DFT results

wurtzite GaN (space group P6₃mc, #186), Mn–Sc complex (Mn_Ga–Sc_Ga), charge 0, spin 2, about Cs symmetry, nucleus: Ga with 4 N at 1.93 to 1.96 Å, 3.22 Å from the atom with the most spin, mean of 2 alike
functional: HSE06
remark: the isotropic part lacks core polarization
isotropic ⁶⁹Ga hyperfine coupling a: 18.4 MHz
axial ⁶⁹Ga hyperfine coupling b (A∥ = a + 2b): 1.39 MHz